Simulation summary

According to DFT (r2SCAN), Ti4IrN2 in Cmcm has an enthalpy of formation of -1.46 eV/atom.